A defect pair of a niobium substitutional on hafnium and a zirconium substitutional on hafnium (Nb_Hf–Zr_Hf) in baddeleyite-type hafnium oxide (charge 0, spin 1/2, about C1 symmetry, nucleus: Nb with 7 O at 2.00 to 2.26 Å, part of the defect and with the most spin) was studied in r²SCAN on HSE06 geometries (remark: transition-metal guests' couplings missed their lab check; much of the isotropic part may be the PAW potential's error; the PAW potential put a test molecule's isotropic part far off; the orbital term is left out, and may be large; in a test radical the isotropic part was over 25% off the all-electron value), where its A_iso(⁹³Nb) equals -266 MHz.